crystal, space group, system, functional, remark, ⁹¹Zr isotropic hyperfine coupling constant [MHz]
monoclinic ZrO2, P21/c, "C on O's site next to Hf on Zr's site, charge -1, spin 1/2, on the O site with 4 Zr at a mean 2.21 Å, about C1 symmetry, nucleus: Zr with 6 O at 2.06 to 2.33 Å and 1 C at 2.19 Å, 2.19 Å from the atom with the most spin", HSE06, this charge is never the stable one; the isotropic part is numerically unsure by about 3 MHz; the isotropic part lacks core polarization, -36.2